DFT results

| compound | space group | system | theory | remark | result |
|---|---|---|---|---|---|
| CaGd$_{2}$InS | P4/mmm | - | PBEsol | not the ground state; without LO-TO splitting | highest-frequency Γ mode without LO–TO splitting 424 cm-1 |
| TaWSi2C4 | P3m1 | - | MS-PBEl | - | formation energy from the elements 0.16 eV per atom |
| ScZn$_{3}$InO$_{6}$ | R3m | - | PBEsol | - | C13 93.49 GPa; C33 227.3 GPa; C44 43.85 GPa; polycrystalline Poisson's ratio ν (Hill average) 0.352; longitudinal sound velocity v$_{l}$ (polycrystalline) 6.241 km s⁻¹; transverse sound velocity v$_{t}$ of the polycrystalline aggregate 2.979 km s⁻¹ |
| VPd$_{2}$Ni | P4/mmm | same cell size and shape as VPd$_{2}$Au | HSE06 | without LO-TO splitting | highest-frequency Γ mode without LO–TO splitting 220 cm-1 |
| Na$_{2}$Al$_{2}$PoTe$_{3}$ | Fmm2 | - | vdW-DF-C09 | - | energy relative to the composition-weighted average of NaAlPo$_{2}$ and NaAlTe$_{2}$ in their I4/mcm forms 2.648 meV/atom |
| W$_{2}$Ru$_{3}$Ir$_{3}$ | P$\bar{6}$m2 | - | MS2 | - | V/N 13.9 Å3/atom |
| MgCdZn$_{2}$S$_{4}$ | P$\bar{4}$2m | +1% equibiaxial strain in (001) | MS2 | - | calculated lowest direct band-gap energy E$_{dir}$ 2.372 eV |
| MgAg$_{2}$SnSe$_{4}$ | I$\bar{4}$ | - | LDA | - | formation energy from the elements -0.44 eV per atom |